DFT results

underdense amorphous InGaZnO4 of density 5.53 g/cm³, Zn atom (bonded to 4 O; 3.87 Å from the defect) at interstitial H (charge -1; as H on metal; nearest metals In at 1.7 Å, Zn at 2.7 Å, In at 2.7 Å, Zn at 3.9 Å and Ga at 3.9 Å) by DFT-r2SCAN (remark: not checked against measurements; a learned potential made the glass; usually not the lowest form at this charge; includes a lasting rearrangement of the glass; without the cell's charged background, about 0.2 eV higher per unit of positive charge; with the core hole its sign may differ) => Zn 1s binding energy shift without final-state effects, relative to the Zn average in the defect-free film -0.12 eV, initial-state ΔBE(Zn 1s) vs. the same atom without the defect -0.12 eV
amorphous multicomponent oxide with In, Ga and Zn cations in a mole ratio of 2:1:2, Zn atom (neighbours O at 1.84, 1.93, 1.97 and 2.12 Å; nearest metal In at 2.85 Å; 3.42 Å from the defect) at interstitial H (charge +1; as a hydroxyl; nearest metals In at 2.5 Å, In at 2.7 Å, In at 2.8 Å, Zn at 2.8 Å and In at 2.9 Å) by DFT-r2SCAN (remark: not checked against measurements; a learned potential made the glass; includes a lasting rearrangement of the glass; without the cell's charged background, about 0.2 eV higher per unit of positive charge; with the core hole its sign may differ) => Zn 1s binding energy shift without final-state effects, relative to the Zn average in the defect-free film -0.27 eV, initial-state ΔBE(Zn 1s) vs. the same atom without the defect 0.28 eV
amorphous multicomponent oxide with In, Ga and Zn cations in a mole ratio of 3:1:2, Zn atom (neighbours O at 1.89, 2.03 and 2.08 Å; H at 1.63 Å; nearest metal Ga at 2.99 Å; 1.63 Å from the defect) at an O vacancy holding two H (charge 0; as two H on metals; the missing O was bonded to 1 In, 1 Ga and 2 Zn; nearest metals Zn at 1.9 Å, Ga at 1.9 Å, Zn at 2.2 Å, In at 2.8 Å and Ga at 3.4 Å) by DFT-r2SCAN (remark: not checked against measurements; a learned potential made the glass; with the core hole its sign may differ) => Zn 1s binding energy shift without final-state effects, relative to the Zn average in the defect-free film 0.33 eV, initial-state ΔBE(Zn 1s) vs. the same atom without the defect 0.31 eV
amorphous multicomponent oxide with In, Ga and Zn cations in a mole ratio of 4:2:3, Zn atom (bonded to 5 O; 3.40 Å from the defect) at an O vacancy (charge +2; the missing O was bonded to 2 In and 1 Ga; nearest metals In at 2.3 Å, In at 2.3 Å, Ga at 2.4 Å, Zn at 2.6 Å and Zn at 3.4 Å) by DFT-r2SCAN (remark: not checked against measurements; a learned potential made the glass; without the cell's charged background, about 0.2 eV higher per unit of positive charge; with the core hole its sign may differ) => Zn 1s binding energy shift without final-state effects, relative to the Zn average in the defect-free film 0.00 eV, initial-state ΔBE(Zn 1s) vs. the same atom without the defect 0.08 eV
amorphous In-Ga-Zn oxide (In:Ga:Zn = 3:1:1), Zn atom (bonded to 5 O; 3.83 Å from the defect) at interstitial H (charge -1; as a hydroxyl; nearest metals In at 2.5 Å, Zn at 2.7 Å, In at 2.7 Å, In at 2.8 Å and In at 3.1 Å) by DFT-r2SCAN (remark: not checked against measurements; a learned potential made the glass; it may ionize in a larger cell; metals trap two of the electrons, and in HSE06 such forms are almost never as stable as charge +1; includes a lasting rearrangement of the glass; without the cell's charged background, about 0.2 eV higher per unit of positive charge; with the core hole its sign may differ) => Zn 1s binding energy shift without final-state effects, relative to the Zn average in the defect-free film 0.17 eV, initial-state ΔBE(Zn 1s) vs. the same atom without the defect 0.03 eV
indium zinc oxide (amorphous, 1 In per 1 Zn), Zn atom (bonded to 4 O; 2.87 Å from the defect) at interstitial H (charge +1; as a hydroxyl; nearest metals Zn at 2.3 Å, Zn at 2.5 Å, In at 2.6 Å, Zn at 2.9 Å and In at 2.9 Å) by DFT-r2SCAN (remark: not checked against measurements; a learned potential made the glass; without the cell's charged background, about 0.2 eV higher per unit of positive charge; with the core hole its sign may differ) => Zn 1s binding energy shift without final-state effects, relative to the Zn average in the defect-free film -0.29 eV, initial-state ΔBE(Zn 1s) vs. the same atom without the defect 0.11 eV
gallium zinc oxide (amorphous, 1 Ga per 1 Zn), Zn atom (neighbours O at 1.95, 2.07, 2.28 and 2.48 Å; H at 1.59 Å; nearest metal Zn at 3.13 Å; 1.59 Å from the defect) at interstitial H (charge -1; as H on metal; nearest metals Zn at 1.6 Å, Ga at 2.6 Å, Zn at 2.6 Å, Zn at 3.0 Å and Ga at 3.1 Å) by DFT-r2SCAN (remark: not checked against measurements; a learned potential made the glass; usually not the lowest form at this charge; without the cell's charged background, about 0.2 eV higher per unit of positive charge; with the core hole its sign may differ) => Zn 1s binding energy shift without final-state effects, relative to the Zn average in the defect-free film 0.01 eV, initial-state ΔBE(Zn 1s) vs. the same atom without the defect -0.29 eV
gallium zinc oxide (amorphous, 1 Ga per 5 Zn), Zn atom (with a share of the trapped electrons; neighbours O at 1.88 and 2.07 Å; nearest metal Zn at 2.54 Å; 4.51 Å from the defect) at interstitial H (charge -1; as a hydroxyl; nearest metals Zn at 2.4 Å, Zn at 2.4 Å, Zn at 2.6 Å, Zn at 2.6 Å and Zn at 3.3 Å) by DFT-r2SCAN (remark: not checked against measurements; a learned potential made the glass; it may ionize in a larger cell; metals trap two of the electrons, and in HSE06 such forms are almost never as stable as charge +1; includes a lasting rearrangement of the glass; without the cell's charged background, about 0.2 eV higher per unit of positive charge; with the core hole its sign may differ) => Zn 1s binding energy shift without final-state effects, relative to the Zn average in the defect-free film 0.96 eV, initial-state ΔBE(Zn 1s) vs. the same atom without the defect -0.07 eV
amorphous multicomponent oxide with In, Ga and Zn cations in a mole ratio of 1:2:1, Zn atom (bonded to 5 O; 2.48 Å from the defect) at interstitial H (charge -1; as a hydroxyl; nearest metals Ga at 2.4 Å, Zn at 2.5 Å, Zn at 2.5 Å, In at 2.6 Å and Ga at 2.8 Å) by DFT-r2SCAN (remark: not checked against measurements; a learned potential made the glass; metals trap two of the electrons, and in HSE06 such forms are almost never as stable as charge +1; without the cell's charged background, about 0.2 eV higher per unit of positive charge; with the core hole its sign may differ) => Zn 1s binding energy shift without final-state effects, relative to the Zn average in the defect-free film -0.13 eV, initial-state ΔBE(Zn 1s) vs. the same atom without the defect 0.01 eV
amorphous In-Ga-Zn oxide (In:Ga:Zn = 1:3:6), Zn atom (bonded to 5 O; 3.60 Å from the defect) at an O vacancy holding two H (charge 0; as two H on metals; the missing O was bonded to 1 In, 1 Ga and 2 Zn; nearest metals Ga at 1.8 Å, Zn at 1.8 Å, Zn at 2.5 Å, In at 2.9 Å and Zn at 3.5 Å) by DFT-r2SCAN (remark: not checked against measurements; a learned potential made the glass; includes a lasting rearrangement of the glass; with the core hole its sign may differ) => Zn 1s binding energy shift without final-state effects, relative to the Zn average in the defect-free film -0.68 eV, initial-state ΔBE(Zn 1s) vs. the same atom without the defect -0.60 eV
indium zinc oxide (amorphous, 1 In per 3 Zn), Zn atom (bonded to 4 O; 2.77 Å from the defect) at interstitial H (charge -1; as a hydroxyl; nearest metals Zn at 2.3 Å, Zn at 2.4 Å, In at 2.7 Å, Zn at 2.7 Å and Zn at 2.8 Å) by DFT-r2SCAN (remark: not checked against measurements; a learned potential made the glass; it may ionize in a larger cell; metals trap two of the electrons, and in HSE06 such forms are almost never as stable as charge +1; without the cell's charged background, about 0.2 eV higher per unit of positive charge; with the core hole its sign may differ) => Zn 1s binding energy shift without final-state effects, relative to the Zn average in the defect-free film 0.25 eV, initial-state ΔBE(Zn 1s) vs. the same atom without the defect 0.00 eV
amorphous In-Ga-Zn oxide (In:Ga:Zn = 1:1:4), Zn atom (bonded to 4 O; 3.82 Å from the defect) at interstitial H (charge -1; as a hydroxyl; nearest metals Zn at 2.2 Å, Zn at 2.4 Å, Zn at 2.4 Å, Ga at 2.6 Å and In at 2.9 Å) by DFT-r2SCAN (remark: not checked against measurements; a learned potential made the glass; it may ionize in a larger cell; metals trap two of the electrons, and in HSE06 such forms are almost never as stable as charge +1; without the cell's charged background, about 0.2 eV higher per unit of positive charge; with the core hole its sign may differ) => Zn 1s binding energy shift without final-state effects, relative to the Zn average in the defect-free film -0.14 eV, initial-state ΔBE(Zn 1s) vs. the same atom without the defect 0.04 eV
amorphous multicomponent oxide with In, Ga and Zn cations in a mole ratio of 1:1:2, Zn atom (with a share of the trapped electrons; neighbours O at 1.97, 2.01 and 2.11 Å; nearest metal Ga at 2.57 Å; 3.63 Å from the defect) at interstitial H (charge -1; as a hydroxyl; nearest metals Zn at 2.4 Å, Zn at 2.5 Å, In at 2.7 Å, Zn at 2.8 Å and Zn at 3.3 Å) by DFT-r2SCAN (remark: not checked against measurements; a learned potential made the glass; metals trap two of the electrons, and in HSE06 such forms are almost never as stable as charge +1; includes a lasting rearrangement of the glass; without the cell's charged background, about 0.2 eV higher per unit of positive charge; with the core hole its sign may differ) => Zn 1s binding energy shift without final-state effects, relative to the Zn average in the defect-free film 0.79 eV, initial-state ΔBE(Zn 1s) vs. the same atom without the defect 0.44 eV
amorphous multicomponent oxide with In, Ga and Zn cations in a mole ratio of 1:3:2, Zn atom (bonded to 4 O; 3.34 Å from the defect) at an O vacancy holding two H (charge 0; as two H on metals; the missing O was bonded to 2 Ga and 1 Zn; nearest metals Ga at 1.7 Å, Zn at 2.0 Å, Ga at 2.0 Å, Ga at 3.1 Å and In at 3.4 Å) by DFT-r2SCAN (remark: not checked against measurements; a learned potential made the glass; with the core hole its sign may differ) => Zn 1s binding energy shift without final-state effects, relative to the Zn average in the defect-free film 0.44 eV, initial-state ΔBE(Zn 1s) vs. the same atom without the defect 0.26 eV
amorphous multicomponent oxide with In, Ga and Zn cations in a mole ratio of 1:4:1, Zn atom (bonded to 4 O; to 5 O without the defect; 3.82 Å from the defect) at an O vacancy holding one H (charge -1; as H on metal; the missing O was bonded to 3 Ga; nearest metals Ga at 1.8 Å, Ga at 2.2 Å, Ga at 2.4 Å, Ga at 2.8 Å and Zn at 3.2 Å) by DFT-r2SCAN (remark: not checked against measurements; a learned potential made the glass; it may ionize in a larger cell; metals trap two of the electrons, and in HSE06 such forms are almost never as stable as charge +1; without the cell's charged background, about 0.2 eV higher per unit of positive charge; with the core hole its sign may differ) => Zn 1s binding energy shift without final-state effects, relative to the Zn average in the defect-free film -0.34 eV, initial-state ΔBE(Zn 1s) vs. the same atom without the defect 0.05 eV
indium zinc oxide (amorphous, 1 In per 5 Zn), Zn atom (bonded to 4 O; 3.31 Å from the defect) at an O vacancy (charge 0; the missing O was bonded to 1 In and 4 Zn; nearest metals Zn at 1.7 Å, Zn at 1.7 Å, In at 2.3 Å, Zn at 2.3 Å and Zn at 2.4 Å) by DFT-r2SCAN (remark: not checked against measurements; a learned potential made the glass; it may ionize in a larger cell; with the core hole its sign may differ) => Zn 1s binding energy shift without final-state effects, relative to the Zn average in the defect-free film 0.28 eV, initial-state ΔBE(Zn 1s) vs. the same atom without the defect -0.05 eV